{"formula": "ordered K1.5Na0.5Se", "sg": "P-4m2", "xc": "RPBE", "remark": "doubtful: it includes the strain energy of another functional's geometry", "mixing energy relative to K2Se and Na2Se in the Fm-3m structure [meV/atom]": 32.12}